hydrogen interstitial defect in a-Ga-Zn-O, Ga/Zn = 1/2, 156-atom cell, configuration 1 by r2SCAN + transition-state theory (remark: a learned potential made the glass; the activation energy is too high, to judge by measurements) -> log10 of the pre-exponential factor of the diffusion coefficient in cm²/s, q = +1, from 100 to 400 °C -1.6
the reactant complex of the gas-phase ligand exchange TiH2Cl2 + AlH3 → TiH3Cl + AlH2Cl, singlet by PBE0-D3(BJ)//ωB97X-D3(BJ) (remark: not checked against measurements) -> enthalpy minus the summed enthalpies of the isolated reactants, all at 298 K -167.1 kJ/mol